DFT results

Formula; Symmetry; Case; Theory; Remark; Result
amorphous Ga-Zn oxide (Ga:Zn = 2:1); -; "Zn atom (bonded to 4 O; 3.98 Å from the defect) at an O vacancy (charge 0; the missing O was bonded to 3 Ga; nearest metals Ga at 1.3 Å, Ga at 1.8 Å, Ga at 2.9 Å, Zn at 3.4 Å and Ga at 3.5 Å)"; r²SCAN; "such values missed their lab check; a learned potential made the glass; includes a lasting rearrangement of the glass; the sign means little, as η is near 1"; "quadrupole coupling C_Q of ⁶⁷Zn 23.9 MHz; field-gradient asymmetry η 1"
zinc-blende SiGe; F-43m; Ag on Si's site, an ordered alloy, charge -2, spin 1/2, about C1 symmetry, nucleus: Si with 4 Ge at 2.39 to 2.41 Å, 6.06 Å from the atom with the most spin; PBEsol on HSE06 geometries; -; net spin on the atom (in its Voronoi cell) 0.026 electrons
Si(100)-(2×1):H with one H per dimer atom; -; "etch step (*Si)2(*SiH)SiF + HF(g) + H2O(g) → (*Si)(*SiH)SiF2 + *SiH + H2O(g) (HF breaking the Si-Si back bond, with H2O as the proton's relay; doped with P; P in place of a subsurface Si, two bonds from the site), cell area 1.18 nm²"; RPBE//r²SCAN+rVV10; "r2SCAN+rVV10 missed its lab check on barriers; a state is metallic, and so sensitive to the k-mesh; for very heavy doping, and the dopant's effect is uncertain by about 0.1 eV"; "activation barrier (from the adsorbed state) 1.37 eV; transition-state energy (relative to the separated reactants) 1.10 eV"
Si3N4/Al0.25Ga0.75N stack with interfaces on the polar Al0.25Ga0.75N faces; -; "N dangling bond (backed by two Si and one Ga) (charge -1; 1.1 Å into the amorphous Si3N4 from the interface at the metal face (0001) of Al0.25Ga0.75N; nearest its centre are N at 0.0 Å, Si at 1.7 Å and Si at 1.7 Å) in a stack"; PBEsol on HSE06 geometries; "atoms' shifts narrowly missed their lab check; one small model of the interface"; "initial-state N 1s binding-energy shift caused by the defect (one atom 2.8 Å from the defect's centre, the highest in value of 3 sorts there) -0.55 eV; initial-state N 1s binding-energy shift caused by the defect (one atom 2.9 Å from the defect's centre, the lower in value of 2 sorts there) -0.59 eV; initial-state N 1s binding-energy shift caused by the defect (mean over 2 atoms 2.9 Å from the defect's centre, the higher in value of 2 sorts there) -0.53 eV; initial-state N 1s binding-energy shift caused by the defect (one atom 3.0 Å from the defect's centre) -0.45 eV; initial-state Si 2p binding-energy shift caused by the defect (one atom 3.1 Å from the defect's centre) -0.58 eV; initial-state N 1s binding-energy shift caused by the defect (one atom 3.1 Å from the defect's centre) -0.46 eV"
NH2/NH-terminated β-Si3N4(0001) (6.0 NH2/nm², 6.0 NH/nm²); -; "etch step (*N)2(*NH)SiF + HF(g) + H2O(g) → (*N)2SiF2···*NH2 + H2O(g) (HF adding across the Si-N back bond (to *NH), with H2O as the proton's relay; biaxially strained by +4%), cell area 1.62 nm²"; HSE06-D3(BJ)//r²SCAN+rVV10; not checked against measurements; co-adsorption energy of both molecules before reaction (negative if bound) -1.30 eV
an extra Ta atom in organosilicate glass (SiCOH) with two methyl groups to three Si; -; charge 0, mean over cells' lowest sites; HSE06 on r²SCAN geometries; "not checked against measurements; the glass is a bond-switching model"; solution energy (against a free Ta atom) -3.41 eV
wurtzite AlN; P6_3mc, no. 186; vacancy–Be complex (V_N–Be_Al), charge -1, spin 1/2, about Cs symmetry, nucleus: Be with 3 N at 1.71 to 1.72 Å, part of the defect, 3.39 Å from the atom with the most spin; HSE; -; "principal ⁹Be hyperfine value (smallest in size) -0.02 MHz; principal ⁹Be hyperfine value (middle in size) 0.41 MHz; principal ⁹Be hyperfine value (largest in size) 0.63 MHz"
one He atom on free-standing h-BN monolayer with a V_2 divacancy; -; -; RPBE-D3(0) on r²SCAN+rVV10 geometries; r2SCAN+rVV10 missed its lab check on the few such cases measured; adsorption energy (in its physisorption well, negative if bound) -0.024 eV